Nb (niobium) in Im-3m, substitutional copper (Cu_Nb)
functional: r2SCAN
q_Bader(Cu): -0.87 e
magnetic moment on the Cu atom: 0.0 μB
trace of the relaxation volume tensor: -5.8 Å^3
shortest Cu-Nb interatomic distance: 2.85 Å

gas-phase reaction AlMe2(nPr) → AlHMe2 + propene
functional: PBE0-D3(BJ)
remark: the same calculation in ωB97M-V missed its lab check; the saddle lies below the separated products
single-step enthalpy barrier at 298 K: 109.4 kJ/mol
Δ‡S (one step, 298 K, 1 bar): -24 J/(mol K)

monoclinic hafnium oxide in P2_1/c, silicon–silicon complex (Si_Hf–Si_Hf), charge 0, C1 symmetry, local vibrational mode: the 2nd highest of 2, mainly a stretch of O-Si
functional: r2SCAN
remark: may lie within the host's longitudinal optical band
normalized kinetic energy distribution (KED) weight in the mode for a neighboring O atom 1.66 Å away from the defect's Si: 0.51
E_kin(atom)/E_kin(mode) for the defect Si closer to its nearest O: 0.29
normalized kinetic energy distribution (KED) weight in the mode for a neighboring O atom 1.67 Å away from the defect's Si: 0.03
normalized kinetic energy distribution (KED) weight in the mode for a neighboring O atom 1.71 Å away from the defect's Si: 0.03

amorphous InGaZnO4 of low density (5.24 g/cm³), Ga atom (neighbours O at 1.83, 1.83 and 1.88 Å; nearest metal Ga at 3.14 Å; 1.73 Å from the defect) with the most spin in its sphere at an O vacancy (charge +1; the missing O was bonded to 2 Ga and 2 Zn; nearest metals Ga at 1.7 Å, Zn at 2.1 Å, Zn at 2.3 Å, Ga at 2.6 Å and Zn at 3.5 Å)
functional: LAK on r²SCAN geometries
remark: not checked against measurements; a learned potential made the glass; the structure isn't a minimum in HSE06; the isotropic part lacks core polarization; this form is never the stable one in HSE06
Ga-69 isotropic HFCC: 1877 MHz
⁶⁹Ga hyperfine tensor principal component with the smallest absolute value: 1807 MHz
intermediate-magnitude principal value of the ⁶⁹Ga hyperfine tensor: 1810 MHz
⁶⁹Ga hyperfine tensor eigenvalue of greatest magnitude: 2015 MHz

Ir(C2H4)F5 adsorbate on the Al/Ir-terminated IrAl(110) facet
functional: rev-vdW-DF2
remark: some starts fell apart, so it may be short-lived
shortest interfacial F–Al bond, adsorbate F to surface Al: 1.79 Å
longest Ir-C bond length in the adsorbate: 2.13 Å
length of the C–C bond in the adsorbed state: 1.41 Å
longest Ir-F bond length in the adsorbate: 2.28 Å

amorphous Si3N4 substrate covered with NH2 at 4.3 per nm² and NH at 4.3 per nm², etch step (*N)2(*NH)Si(NH2) + HF(g) + HF(g) → (*N)(*NH)SiF(NH2) + *NH + HF(g) (HF breaking the Si-N back bond (to *N), with a second HF as the proton's relay), initial coordination shell of the reacting Si: 4 N at 1.71, 1.71, 1.81 and 1.85 Å, scissile bond 1.81 Å, supercell area 1.16 nm²
functional: r²SCAN+rVV10
remark: not checked against measurements; a lower adsorbed state, with the proton already passed, may exist; a proton is already shared or passed in the adsorbed state; one patch of a glass that a learned potential made; one site of one small amorphous model; the surface is metastable, as it has a lower form
pre-reaction coadsorption energy of the two molecules (negative values indicate binding): -1.76 eV

N vacancy with added O near the interface of Al2O3 on GaN(0001), 1.5 Å from the Al2O3/Ga-face GaN(0001) interface (interface 1), on the GaN side
functional: TASK
remark: one site in one model; a metastable level in HSE06; the same calculation in HSE06 missed its lab check
Fermi level position above the GaN VBM where the stable charge state changes between 0 and -1: 2.39 eV

alpha-quartz SiO2 in P3221, Te on O's site, net spin 1 μB at charge +1 and 0 μB at charge 0
functional: DD-r²SCAN
remark: such values missed their lab check
full width at half maximum of the emission band at 0 K for electron capture at charge +1: 0.60 eV
full width at half maximum of the emission band at 0 K for hole capture at charge 0: 0.59 eV

gaseous TaI5⁺, doublet, rearranged, cation of: tantalum pentaiodide
functional: ωB97X-D3(BJ)
stockholder (Hirshfeld) charge on Ta: 0.33 e
Hirshfeld q_min(I): 0.08 e
most positive iodine Hirshfeld atomic charge: 0.17 e
Hirshfeld N_α − N_β for the Ta atom: 0.02
minimum stockholder (Hirshfeld) spin population at an individual I atom: 0.00
highest iodine atomic spin population (Hirshfeld): 0.49

CNH2* → NH2* + C* on Ru(10-15)
functional: harmonic transition-state theory on rev-vdW-DF2
remark: this method missed its lab check on barriers
log10 of the forward rate coefficient in s⁻¹ at 200 °C: 3.2
log10 of the forward rate coefficient in s⁻¹ at 300 °C: 5.0
log10 of the forward rate coefficient in s⁻¹ at 400 °C: 6.3
log10 of the reverse rate constant in s⁻¹ at 300 °C, per site at unit coverages: -1.2

Sb_3 on Si(111):CH3, one CH3 per outermost Si atom, lowest-lying isomer found, unreacted with the support
functional: rev-vdW-DF2
remark: the same calculation in r2SCAN+rVV10 missed its lab check; may include a change of the surface itself
E_b/n relative to isolated adatoms (positive = attractive): 1.86 eV
E_detach (one atom to an isolated adatom): 2.32 eV
average binding energy per atom of the supported cluster, free-atom reference (positive = bound): 2.01 eV

N dopant at the O site of amorphous In-Zn-O with cation ratio In:Zn = 1:3, at the oxygen site with four zinc nearest neighbours at 1.92, 1.96, 1.99 and 2.02 Å prior to defect formation
functional: DD-PBE0
remark: a learned potential made the glass; not checked against measurements, and a related check on crystals missed; a single hole may be bound too weakly; one site in one model
correlation energy U including structural relaxation: -0.21 eV

Mg(0001) substrate with a pseudomorphic Ir coating
functional: r²SCAN+rVV10
remark: this method missed its lab check on wetting
ΔE_f (ML 1) per atom vs. unstrained bulk metal, negative for wetting: 1.56 eV
per-atom energy of added monolayer 2 with the unstrained bulk metal as zero: 1.17 eV
per-atom energy of added monolayer 3 with the unstrained bulk metal as zero: 0.61 eV
γ(1 ML/substrate) − γ(bare substrate), with μ_metal = E_bulk: 2.86 J m-2
first-layer binding energy per atom with respect to isolated gas-phase atoms (positive if bound): 6.02 eV
energy cost per atom of placing the first monolayer in the second layer, with the substrate's top layer above it: -1.49 eV

vacancy-compensated Sr-doped Hf0.5Zr0.5O2 (monoclinic, P21/c) with 3.12% Sr on cation sites and 1.56% vacancies on O sites, epitaxially strained to the (001) plane of the polar phase at -2% biaxial strain, in its own lowest-energy orientation, single Zr16Hf15SrO63 SQS
functional: r²SCAN+rVV10
average Born effective charge of Sr: 2.69 e
average Born effective charge of Hf: 5.17 e
average Born effective charge of Zr: 5.24 e
average Born effective charge of O: -2.60 e

bond-breaking step CH3OH* → CH3O* + H* on chlorine-precovered rhodium (111), 6.0 Cl nm⁻², supercell area of 1.01 nm²
functional: rev-vdW-DF2
TS O···H distance (bond cleavage): 1.53 Å
abs(ν_imag) at the TS, rigid slab: 844 cm⁻¹
q_ads(TS), net Bader charge: -0.24 e
zero-point vibrational energy correction to the forward reaction barrier: -0.24 eV

TaN (tantalum nitride) in P-6m2, one He atom captured by the Ta monovacancy, He with 6 N and 8 Ta neighbors, including vacancy formation, chemical potentials from gaseous He and pure Ta
functional: RPBE on rescaled r²SCAN geometries
remark: not checked against measurements
E_sol (no ZPE): 4.28 eV
solution energy including r2SCAN zero-point energy: 4.38 eV

HfO2/SiO2 on Si0.75Ge0.25(001) strained to Si, O atom (bonded to 2 Si at 1.60 to 1.68 Å with an angle of 147°; 2.6 Å from the defect's centre; at the Si0.75Ge0.25/SiO2 interface at the channel's upper face) at interstitial H (charge +1; 0.9 Å into the Si0.75Ge0.25 from the Si0.75Ge0.25/SiO2 interface at the channel's upper face) in a stack
functional: PBEsol ΔSCF on HSE06 geometries
remark: atoms' shifts narrowly missed their lab check; one small model of the interface; the alloy is an ordered stand-in; a final state kept from drawing electrons into an empty level
O 1s XPS chemical shift from the mean line inside the amorphous SiO2 on the top face of the channel in the defect-free stack: -0.15 eV
initial-state part of the O 1s shift (relative to the mean line inside the amorphous SiO2 on the channel's upper face without the defect): 0.86 eV
final-state (screening) part of the O 1s shift (relative to the mean line inside the amorphous SiO2 on the channel's upper face without the defect): -1.01 eV

MoC (molybdenum monocarbide) in P-6m2, slip by 1/3[11-20] on the (0001) plane
functional: r2SCAN
remark: not checked against measurements
γ_us (normal relaxation only): 3768 mJ/m²
u_max/u_slip on the γ-line, with relaxation only perpendicular to the slip plane: 0.5
theoretical shear strength from the maximum slope of the γ-surface slip path, with relaxation only perpendicular to the slip plane: 46.62 GPa

Pca2₁ HfO2 with 12.5% Y on cation sites, compensated by vacancies on 3.12% of O sites, fully relaxed, one Hf28Y4O62 SQS, uniform switching through the tetragonal P4_2/nmc structure
functional: r2SCAN
spontaneous polarization P_s (half the switched charge along c): 36.7 μC/cm2

SH on Se's site in free-standing monolayer 2H-MoSe2
functional: rev-vdW-DF2
remark: such values missed their lab check
transition level ε(+/0) measured from the VBM: 0.99 eV
transition level ε(+/0) measured down from the CBM: 0.50 eV
absolute (+1/0) transition level (vacuum level = 0): -4.54 eV
transition level ε(0/-) measured from the VBM: 1.74 eV
transition level ε(0/-) measured down from the CBM: -0.25 eV
absolute (0/-1) transition level (vacuum level = 0): -3.79 eV

Br in place of one Si atom in the top plane of the Si-terminated MnP-type RhSi(011) surface, c > a > b cell setting
functional: RPBE on rescaled rev-vdW-DF2 geometries
remark: the same calculation in rev-vdW-DF2 missed its lab check on pure metals
energy to replace one silicon atom with bromine, referred to gaseous HBr less half a molecule of H2 and to solid silicon: 0.81 eV

bare Mo(110), HfCl4 adsorbed on a full inhibitor layer of butanal (bound by butanal → C4H7O* + ½ H2; 5.9 per nm²), less one molecule per cell,, 1.54 nm² cell
functional: transition-state theory on optB88-vdW//r²SCAN+rVV10
remark: not checked against measurements; the adsorbed precursor has a lower state, perhaps behind a barrier; with estimated vibrations
log10 k_des (k_des in s⁻¹) for desorption of the intact molecule at 150 °C: 11.2
log10 k_des (k_des in s⁻¹) for desorption of the intact molecule at 250 °C: 12.2
log10 k_des (k_des in s⁻¹) for desorption of the intact molecule at 350 °C: 12.9

OH on the bare MgO(100) surface, undissociated, 0.71 molecules/nm²
functional: r²SCAN+rVV10
deformation energy of the substrate: 0.45 eV
distortion energy of the adsorbate, E_dist,ads: 0.00 eV
E_int between the deformed adsorbate and surface: -1.62 eV
E_c^nl contribution to E_ads: -0.09 eV
change in zero-point energy upon adsorption: 0.12 eV
highest normal-mode wavenumber of the adsorbate in the harmonic approximation: 3793 cm⁻¹

the gas-phase reaction SnCl3(OiPr) → SnHCl3 + Me2CO
functional: r²SCAN-D4//PBE0-D3(BJ)
remark: not checked against measurements
single-step enthalpy barrier at 298 K: 166.0 kJ/mol